{"compound": "5-ML WSe2 with AbA/BaB/AcA/BaB/AbA interlayer registry", "system": "sites lettered from the bottom, anions in capitals", "method": "r2SCAN+rVV10", "out-of-plane distance between the interfacial atomic planes of layers 1 and 2 from the bottom [angstrom]": 3.267, "out-of-plane distance between the interfacial atomic planes of layers 2 and 3 from the bottom [angstrom]": 3.273, "out-of-plane distance between the interfacial atomic planes of layers 3 and 4 from the bottom [angstrom]": 3.273, "out-of-plane distance between the interfacial atomic planes of layers 4 and 5 from the bottom [angstrom]": 3.267}
{"compound": "5-layer MoS2 slab with the stacking sequence AbA BcB AbA BaB AcA", "system": "sites lettered from the bottom, anions in capitals", "method": "rev-vdW-DF2", "remark": "not checked against measurements", "out-of-plane distance between the interfacial atomic planes of layers 1 and 2 from the bottom [angstrom]": 3.018, "out-of-plane distance between the interfacial atomic planes of layers 2 and 3 from the bottom [angstrom]": 3.018, "out-of-plane distance between the interfacial atomic planes of layers 3 and 4 from the bottom [angstrom]": 3.042, "out-of-plane distance between the interfacial atomic planes of layers 4 and 5 from the bottom [angstrom]": 3.019}
{"compound": "5-layer stack of WS2 in AbA BcB CbC AcA CaC stacking", "system": "sites lettered from the bottom, anions in capitals", "method": "LDA", "remark": "not checked against measurements", "out-of-plane distance between the interfacial atomic planes of layers 1 and 2 from the bottom [angstrom]": 2.936, "out-of-plane distance between the interfacial atomic planes of layers 2 and 3 from the bottom [angstrom]": 2.951, "out-of-plane distance between the interfacial atomic planes of layers 3 and 4 from the bottom [angstrom]": 2.942, "out-of-plane distance between the interfacial atomic planes of layers 4 and 5 from the bottom [angstrom]": 2.949}
{"compound": "a stack of MoSe2, MoSe2 and WSe2 (bottom to top) in AbA CaC BcB stacking", "system": "sites lettered from the bottom, anions in capitals, strained to a common lattice", "method": "r2SCAN+rVV10", "remark": "not checked against measurements", "out-of-plane distance between the interfacial atomic planes of layers 1 and 2 from the bottom [angstrom]": 3.249, "out-of-plane distance between the interfacial atomic planes of layers 2 and 3 from the bottom [angstrom]": 3.259}
{"compound": "5-layer stack of BN in Ab Ba Ac Ca Ac stacking", "system": "sites lettered from the bottom, anions in capitals", "method": "rev-vdW-DF2", "remark": "not checked against measurements", "out-of-plane distance between the interfacial atomic planes of layers 1 and 2 from the bottom [angstrom]": 3.284, "out-of-plane distance between the interfacial atomic planes of layers 2 and 3 from the bottom [angstrom]": 3.260, "out-of-plane distance between the interfacial atomic planes of layers 3 and 4 from the bottom [angstrom]": 3.275, "out-of-plane distance between the interfacial atomic planes of layers 4 and 5 from the bottom [angstrom]": 3.284}